Q: What does HSE06//r2SCAN+rVV10 give for the reaction 1/2 H2(g) → H(surface) on initially clean Si(111)-(2×2) adatom–rest-atom surface after adsorption of 10.4 H atoms per nm² (1.53 nm² cell) (remark: r2SCAN+rVV10 missed its lab check on metals; a rebuilt layer, which a real surface needn't reach)?
A: The mean energy of reaction for building up this coverage from zero is -0.82 eV and the ΔE_r averaged over the coverage interval starting at 7.8 nm⁻² and ending at this coverage is -0.34 eV.